HSE06 ΔSCF on r2SCAN+rVV10 geometries gives a surface In atom (bonded to 3 P, and to S of the adsorbate; 0.2 Å below the adsorbate-free surface's top heavy atom) beside the adsorbed product of the step H2S → SH* + H* (H2S dissociates at a bond to H) on bare, unpassivated (110) InP (surface coverage 0.68 nm⁻²) (remark: its lab check passed, but had no case like this; the product may have lower forms) an EB(In 3d5/2) − EB(substrate In 3d5/2) of -0.14 eV. PBEsol ΔSCF on r2SCAN+rVV10 geometries gives a surface In atom (bonded to 5 O, and to N of the adsorbate; 1.0 Å below the adsorbate-free surface's top heavy atom; one of 2 alike) beside intact adsorbed SiMe2(NMe2)2 on clean bixbyite In2O3(111) surface (surface coverage 0.56 nm⁻²) (remark: its lab check passed, but had no case like this) an EB(In 3d5/2) − EB(substrate In 3d5/2) of 0.10 eV.